First-principles data

SCAN gives Tl2SeCl4Br2 (I4/mmm) (-3% biaxial strain in the (001) plane) a calculated band gap E_g of 2.5 eV.